formula, symmetry, theory, result
Ir5La8Sr, "C2/m, no. 12", DFT-r2SCAN, distance between the nearest lanthanum and iridium atoms 2.83 angstrom; distance between the nearest strontium and lanthanum atoms 4.27 angstrom
NbNi5Pt2, Pbam, DFT-r2SCAN, distance between the nearest nickel and platinum atoms 2.56 angstrom; distance between nearest nickel atoms 2.58 angstrom; distance between the nearest niobium and nickel atoms 2.60 angstrom
HoTe2O5Cl, "P-1, no. 2", r2SCAN+rVV10, distance between the nearest tellurium and oxygen atoms 1.86 angstrom; distance between the nearest holmium and oxygen atoms 2.25 angstrom; distance between the nearest holmium and chlorine atoms 2.91 angstrom; distance between the nearest tellurium and chlorine atoms 2.95 angstrom
TiPd8, I4/mmm, DFT-r2SCAN, distance between nearest palladium atoms 2.71 angstrom; distance between the nearest titanium and palladium atoms 2.73 angstrom
Ag6Y5La, "Cmmm, no. 65", DFT-r2SCAN, distance between the nearest yttrium and silver atoms 3.09 angstrom; distance between the nearest lanthanum and silver atoms 3.22 angstrom
Pa4SrO10, "I4/mmm, no. 139", DFT-r2SCAN, distance between the nearest protactinium and oxygen atoms 2.21 angstrom; distance between the nearest strontium and oxygen atoms 2.53 angstrom
Mn3MgCuO8, "C2/m, no. 12", r2SCAN+U, distance between the nearest manganese and oxygen atoms 1.89 angstrom; distance between the nearest copper and oxygen atoms 1.96 angstrom; distance between the nearest magnesium and oxygen atoms 2.08 angstrom
RuGdSr2O6, "I4/m, no. 87", DFT-r2SCAN, distance between the nearest ruthenium and oxygen atoms 1.95 angstrom; distance between the nearest gadolinium and oxygen atoms 2.23 angstrom; distance between the nearest strontium and oxygen atoms 2.61 angstrom
Sn3Sb2Se, P21/c, r2SCAN+rVV10, distance between the nearest tin and selenium atoms 2.81 angstrom; distance between the nearest tin and antimony atoms 2.99 angstrom
Sr4Ba3, "C2/m, no. 12", DFT-r2SCAN, distance between nearest strontium atoms 4.09 angstrom; distance between nearest barium atoms 4.15 angstrom
NiSrSi, "C2/m, no. 12", DFT-r2SCAN, distance between the nearest nickel and silicon atoms 2.22 angstrom; distance between the nearest strontium and nickel atoms 2.97 angstrom
RaGa2, P6/mmm, DFT-r2SCAN, distance between nearest gallium atoms 2.58 angstrom; distance between the nearest radium and gallium atoms 3.70 angstrom
Rb2MgGeTe4, I-42m, r2SCAN+rVV10, distance between the nearest germanium and tellurium atoms 2.61 angstrom; distance between the nearest magnesium and tellurium atoms 2.83 angstrom; distance between nearest rubidium atoms 3.59 angstrom
Zn5Ba2Ge, "Cmcm, no. 63", DFT-r2SCAN, distance between the nearest zinc and germanium atoms 2.57 angstrom; distance between nearest zinc atoms 2.58 angstrom; distance between the nearest barium and zinc atoms 3.27 angstrom
Tb3O8Se2Cl, "Pnma, no. 62", DFT-r2SCAN, distance between the nearest selenium and oxygen atoms 1.69 angstrom; distance between the nearest terbium and oxygen atoms 2.20 angstrom; distance between the nearest terbium and chlorine atoms 2.81 angstrom
EuMnFeCmO6, "F-43m, no. 216", r2SCAN+U, distance between the nearest manganese and oxygen atoms 1.88 angstrom; distance between the nearest iron and oxygen atoms 1.96 angstrom; nearest-neighbour distance d(Cm–O) 2.71 angstrom; distance between the nearest europium and oxygen atoms 2.71 angstrom